Calculations on the (331) face of orthorhombic Ga2 Hf1 Mo1 Ta8 (Cccm) with r2SCAN yield a workfunction of 3.98 eV.

With r2SCAN, we obtain for the (100) face of monoclinic ordered MnGe0.5Si0.5 (P21) a workfunction of 4.46 eV.

Calculations on the (111) surface of LiPtAl2 (Fm-3m) with r2SCAN yield a workfunction of 3.34 eV.

With r²SCAN+rVV10, we obtain for the (100) surface of Sr4Ge3N2 (P21/m) a workfunction of 2.17 eV.

Calculations on the (001) face of tetragonal B2 Ba1 Ir2 (I4/mmm) with r2SCAN yield a workfunction of 2.16 eV.

With r²SCAN+rVV10, we obtain for the (2-1-12) face of trigonal Ca2 O9 Sr6 Y1 (P-31m) a workfunction of 3.00 eV.

With r2SCAN, we obtain for the (110) face of cubic Ag6 Li1 Pd1 (Fm-3m) a workfunction of 4.12 eV.

With r2SCAN, we obtain for the (10-12) face of hexagonal N4 Nb1 Ti3 (P63/mmc) a workfunction of 3.45 eV.

With r2SCAN, we obtain for the (215) face of tetragonal Fe1 Mo4 Re2 Ta3 (P4/mmm) a workfunction of 4.09 eV.

Calculations on the (10-17) face of rhombohedral B6 C2 Sc1 Ti4 (R-3m) with r2SCAN yield a workfunction of 4.17 eV.

With r2SCAN, we obtain for the (100) face of cubic Al4 As3 Ge1 (P-43m) a workfunction of 4.57 eV.

With r2SCAN, we obtain for the (101) face of tetragonal Fe4 N1 (I4/mmm) a workfunction of 3.67 eV.

With r2SCAN, we obtain for the (001) face of tetragonal Ga1 Re1 Si1 (P4/nmm) a workfunction of 3.90 eV.

With r2SCAN, we obtain for the (211) face of cubic B6 Y1 (Pm-3m) a workfunction of 4.42 eV. In the lab, B6 Y1 (Pm-3m) shows a work function of 2.2 eV.

With r2SCAN, we obtain for the (111) surface of Sm2Au9Al3 (C2/c) a workfunction of 4.44 eV.

With r2SCAN, we obtain for the (111) surface of VRh3 (Pm-3m) a workfunction of 5.05 eV.

With r2SCAN, we obtain for the (011) face of orthorhombic In1 La1 Sb2 (Pnma) a workfunction of 3.84 eV.

With r2SCAN, we obtain for the (10-10) surface of Pt2Ga3 (P-3m1) a workfunction of 4.54 eV.

With r2SCAN, we obtain for the (211) face of cubic Co2 Fe1 Ti1 (Fm-3m) a workfunction of 3.91 eV.

Calculations on the (110) surface of Ti2WB4 (Imm2) with r2SCAN yield a workfunction of 4.33 eV.

Calculations on the (111) face of tetragonal Ga2 Nb1 Ru4 Ti1 (P4/mmm) with PBEsol yield a workfunction of 4.21 eV.

With r2SCAN, we obtain for the (10-17) surface of V4C3 (R-3m) a workfunction of 4.36 eV.

Calculations on the (100) face of orthorhombic Ru1 Tc1 Y1 (Cmcm) with r2SCAN yield a workfunction of 3.54 eV.

Calculations on the (110) surface of perovskite-type YRh3B (Pm-3m) with r²SCAN+rVV10 yield a workfunction of 4.09 eV.